Calculated properties

monoclinic zirconium oxide in No. 14, C–La defect pair (C_O–La_Zr), charge 0, spin 1/2, on the O site with 4 Zr at a mean 2.21 Å, about C1 symmetry, nucleus: Zr with 6 O at 2.03 to 2.22 Å and 1 C at 2.54 Å, 2.54 Å from the atom with the most spin
functional: DFT-HSE06
remark: the isotropic part is numerically unsure by about 3 MHz; the isotropic part lacks core polarization
⁹¹Zr principal hyperfine coupling constant of smallest magnitude: -36.7 MHz
A(⁹¹Zr) principal value (middle in magnitude): -38.5 MHz
A(⁹¹Zr) principal value (largest in magnitude): -73.7 MHz